DFT results

formula & space group & method & result \\
\hline
Sr2Fe2OSe2F2 & I4/mmm & DFT-r2SCAN & field gradient Vzz (Sr) 1.65 ×10²¹ V/m²; field gradient's asymmetry (Sr) 0.00; quadrupole coupling size (Sr) 12.2 MHz; highest NQR line (Sr) 2.03 MHz; field gradient Vzz (Fe) 8.98 ×10²¹ V/m²; field gradient's asymmetry (Fe) 0.22 \\
Fr$_2$CuAsS$_4$ & P$\bar{1}$, #2 & r²SCAN+rVV10 & field gradient Vzz (Cu) 3.54 ×10²¹ V/m²; field gradient's asymmetry (Cu) 0.94; quadrupole coupling size (Cu) 18.8 MHz; highest NQR line (Cu) 10.7 MHz; field gradient Vzz (As) 1.81 ×10²¹ V/m²; field gradient's asymmetry (As) 0.65 \\
RbAgHfF6 & P-31c & DFT-r2SCAN & field gradient Vzz (Hf) 4.46 ×10²¹ V/m²; field gradient's asymmetry (Hf) 0.00; quadrupole coupling size (Hf) 363 MHz; highest NQR line (Hf) 77.9 MHz; field gradient Vzz (F) -2.45 ×10²¹ V/m²; field gradient's asymmetry (F) 0.97 \\
La$_8$CoRhPd$_2$ & P2/m, #10 & DFT-r2SCAN & field gradient Vzz (Co) 3.98 ×10²¹ V/m²; field gradient's asymmetry (Co) 0.48; quadrupole coupling size (Co) 40.4 MHz; highest NQR line (Co) 8.46 MHz; field gradient Vzz (Rh) -11.2 ×10²¹ V/m²; field gradient's asymmetry (Rh) 0.49 \\
SrCu4Al8 & I4/mmm & DFT-r2SCAN & field gradient Vzz (Sr) 0.76 ×10²¹ V/m²; field gradient's asymmetry (Sr) 0.00; quadrupole coupling size (Sr) 5.60 MHz; highest NQR line (Sr) 0.933 MHz; field gradient Vzz (Cu) -2.08 ×10²¹ V/m²; field gradient's asymmetry (Cu) 0.70 \\
La$_2$YMgN & P4/mmm, #123 & r²SCAN+rVV10 & field gradient Vzz (La) -23.3 ×10²¹ V/m²; field gradient's asymmetry (La) 0.14; quadrupole coupling size (La) 116 MHz; highest NQR line (La) 24.8 MHz; field gradient Vzz (Y) -21.8 ×10²¹ V/m²; field gradient's asymmetry (Y) 0.00 \\
BaRh$_2$P$_2$ & C2/c, #15 & DFT-r2SCAN & field gradient Vzz (Ba) 3.80 ×10²¹ V/m²; field gradient's asymmetry (Ba) 0.80; quadrupole coupling size (Ba) 21.7 MHz; highest NQR line (Ba) 11.9 MHz; field gradient Vzz (Rh) -3.64 ×10²¹ V/m²; field gradient's asymmetry (Rh) 0.62 \\
Ag$_6$InGa & P4/mmm, #123 & DFT-r2SCAN & field gradient Vzz (In) 1.23 ×10²¹ V/m²; field gradient's asymmetry (In) 0.00; quadrupole coupling size (In) 23.0 MHz; highest NQR line (In) 3.83 MHz; field gradient Vzz (Ga) 0.76 ×10²¹ V/m²; field gradient's asymmetry (Ga) 0.00 \\
SnNbS$_2$ & P$\bar{6}$m2, #187 & DFT-r2SCAN & field gradient Vzz (Sn) 31.4 ×10²¹ V/m²; field gradient's asymmetry (Sn) 0.00; field gradient Vzz (Nb) -2.66 ×10²¹ V/m²; field gradient's asymmetry (Nb) 0.00; quadrupole coupling size (Nb) 20.6 MHz; highest NQR line (Nb) 3.43 MHz \\
La2YSnN & P4/mmm & r²SCAN+rVV10 & field gradient Vzz (Sn) -7.63 ×10²¹ V/m²; field gradient's asymmetry (Sn) 0.00; field gradient Vzz (N) 0.94 ×10²¹ V/m²; field gradient's asymmetry (N) 0.00; quadrupole coupling size (N) 0.464 MHz; highest NQR line (N) 0.348 MHz \\
Rh$_4$SnSb$_3$ & Pm, #6 & DFT-r2SCAN & field gradient Vzz (Sn) 11.8 ×10²¹ V/m²; field gradient's asymmetry (Sn) 0.55 \\
Y$_3$Pt$_2$AgIn$_3$ & P$\bar{6}$2m, #189 & DFT-r2SCAN & field gradient Vzz (Y) 5.52 ×10²¹ V/m²; field gradient's asymmetry (Y) 0.09; field gradient Vzz (Ag) 5.67 ×10²¹ V/m²; field gradient's asymmetry (Ag) 0.00; field gradient Vzz (In) -10.3 ×10²¹ V/m²; field gradient's asymmetry (In) 0.38 \\
Fe$_2$OCl$_2$ & Fddd, #70 & r²SCAN+U & field gradient Vzz (Fe) 9.24 ×10²¹ V/m²; field gradient's asymmetry (Fe) 0.74; field gradient Vzz (O) -3.09 ×10²¹ V/m²; field gradient's asymmetry (O) 0.39; quadrupole coupling size (O) 1.91 MHz; highest NQR line (O) 0.558 MHz \\
Rb$_2$OsCl$_4$F$_2$ & I4/mmm, #139 & r²SCAN+rVV10 & field gradient Vzz (Rb) -2.05 ×10²¹ V/m²; field gradient's asymmetry (Rb) 0.00; quadrupole coupling size (Rb) 6.63 MHz; highest NQR line (Rb) 3.31 MHz; field gradient Vzz (Cl) 17.2 ×10²¹ V/m²; field gradient's asymmetry (Cl) 0.32 \\
Ca$_2$ZnAl$_3$ & Cm, #8 & DFT-r2SCAN & field gradient Vzz (Zn) 2.90 ×10²¹ V/m²; field gradient's asymmetry (Zn) 0.18; quadrupole coupling size (Zn) 8.56 MHz; highest NQR line (Zn) 2.55 MHz \\
Rb2AgAcBr6 & P21/c & r²SCAN+rVV10 & field gradient Vzz (Rb) -1.49 ×10²¹ V/m²; field gradient's asymmetry (Rb) 0.07; quadrupole coupling size (Rb) 4.81 MHz; highest NQR line (Rb) 2.41 MHz; field gradient Vzz (Ag) 1.53 ×10²¹ V/m²; field gradient's asymmetry (Ag) 0.94 \\
AcAgS$_2$ & P2$_1$/c, #14 & DFT-r2SCAN & field gradient Vzz (Ag) -10.8 ×10²¹ V/m²; field gradient's asymmetry (Ag) 0.93; field gradient Vzz (Ac) -10.0 ×10²¹ V/m²; field gradient's asymmetry (Ac) 0.90 \\
KTlBa2F8 & P2/m & DFT-r2SCAN & field gradient Vzz (K) -2.82 ×10²¹ V/m²; field gradient's asymmetry (K) 0.23; quadrupole coupling size (K) 4.11 MHz; highest NQR line (K) 2.07 MHz; field gradient Vzz (Tl) 22.6 ×10²¹ V/m²; field gradient's asymmetry (Tl) 0.14 \\
Sr$_2$CaCu$_3$O$_6$ & P4/mmm, #123 & r²SCAN+U & field gradient Vzz (Sr) 4.90 ×10²¹ V/m²; field gradient's asymmetry (Sr) 0.00; quadrupole coupling size (Sr) 36.1 MHz; highest NQR line (Sr) 6.02 MHz; field gradient Vzz (Ca) -2.07 ×10²¹ V/m²; field gradient's asymmetry (Ca) 0.00 \\
Nb$_2$ZnAl$_3$ & P6$_3$/mmc, #194 & DFT-r2SCAN & field gradient Vzz (Nb) -4.49 ×10²¹ V/m²; field gradient's asymmetry (Nb) 0.00; quadrupole coupling size (Nb) 34.7 MHz; highest NQR line (Nb) 5.79 MHz; field gradient Vzz (Zn) 2.13 ×10²¹ V/m²; field gradient's asymmetry (Zn) 0.00 \\
K$_2$HgMnCl$_6$ & P$\bar{1}$, #2 & r²SCAN+U+rVV10 & field gradient Vzz (K) -1.13 ×10²¹ V/m²; field gradient's asymmetry (K) 0.13; quadrupole coupling size (K) 1.65 MHz; highest NQR line (K) 0.825 MHz; field gradient Vzz (Mn) -0.38 ×10²¹ V/m²; field gradient's asymmetry (Mn) 0.24 \\
Ta$_2$NbAl$_2$ & P4/mbm, #127 & DFT-r2SCAN & field gradient Vzz (Ta) 6.84 ×10²¹ V/m²; field gradient's asymmetry (Ta) 0.71; quadrupole coupling size (Ta) 524 MHz; highest NQR line (Ta) 106 MHz; field gradient Vzz (Nb) 1.05 ×10²¹ V/m²; field gradient's asymmetry (Nb) 0.00 \\
ZnGaCr$_4$Se$_8$ & F$\bar{4}$3m, #216 & DFT-r2SCAN & field gradient Vzz (Zn) 0.00 ×10²¹ V/m²; field gradient Vzz (Ga) 0.00 ×10²¹ V/m²; field gradient Vzz (Cr) -0.79 ×10²¹ V/m²; field gradient's asymmetry (Cr) 0.00; quadrupole coupling size (Cr) 2.88 MHz; highest NQR line (Cr) 1.44 MHz \\
Rb$_3$La$_3$ZrTe$_8$ & R$\bar{3}$m, #166 & r²SCAN+rVV10 & field gradient Vzz (Rb) -3.12 ×10²¹ V/m²; field gradient's asymmetry (Rb) 0.05; quadrupole coupling size (Rb) 10.1 MHz; highest NQR line (Rb) 5.03 MHz; field gradient Vzz (La) 3.16 ×10²¹ V/m²; field gradient's asymmetry (La) 0.12 \\